Simulation summary

Within r2SCAN+rVV10 with HSE06 band edges, Si2N2O(110)/BiGaO3(100) is found to have a VBM of the film relative to the substrate of -0.503 eV and a CBM of the film relative to the substrate of 3.21 eV.
Within DFT (r2SCAN), the (201) surface plane of tetragonal MnFe4CoRh2 intermetallic in P4/nmm, no. 129 is found to have a surface formation energy of 2.42 J m-2.
Within r2SCAN+rVV10, a Ru(10-10)/Pb2ZrTiO6(110) [perovskite (100)] stack is found to have a shortest interatomic distance across the interface of 2.10 Å and an interface dipole (ID) of 0.601 eV.
Within DFT (r2SCAN), the (150) surface plane of orthorhombic ThNi2RuBe2 intermetallic in Cmmm, no. 65 (nonmagnetic calculation) is found to have a workfunction of 3.65 eV.
tetragonal CaCdAsF in P4/nmm, no. 129 was studied in r2SCAN+rVV10, where its ρ equals 5.38 g/cc, its ΔE vs. competing phases equals 80 meV/atom and its E_coh equals 3.86 eV per atom.
Within r2SCAN+rVV10, Fm-3m NaI(100) on Fm-3m CaTe(100) is found to have a work of separation of 0.589 J m-2, a shortest interatomic distance across the interface of 3.13 Å and an interface dipole (ID) of -0.446 eV.
Within r2SCAN+rVV10, a SnO2(101)/PbCl2(101) stack is found to have a work of separation of 0.763 J m-2, a shortest interatomic distance across the interface of 2.39 Å and an interface dipole (ID) of 0.534 eV.
Within DFT (r2SCAN), silver containing dissolved bismuth at 900 kelvin is found to have a grain boundary segregation free energy of -0.262 eV, a ΔE_seg (deepest site) of -0.623 eV and a volume change per solute atom of 12.8 Å³.
Within r2SCAN+rVV10, ZnF2(100) covered by Pt(001) is found to have an equilibrium interface separation deq of 2.03 Å.
a ZrSeS/PtS2 van der Waals heterostructure was studied in r2SCAN+rVV10 with HSE06 band edges (remark: this method failed a lab check: barrier for holes), where its VBM of the bottom layer relative to the top layer equals -0.652 eV.
a MgS(100)/GaP(110) stack was studied in r2SCAN+rVV10, where its work of separation equals 0.675 J m-2, its shortest interatomic distance across the interface equals 2.56 Å and its interface dipole (ID) equals -1.21 eV.
Within DFT (r2SCAN), monoclinic HfTa3Ni3Al5 intermetallic in Cm, no. 8 is found to have a Wad on α-Al2O3(0001) (r2SCAN) of 1.44 J m-2 and a Wad/W_coh on α-Al2O3(0001) (r2SCAN) of 0.33.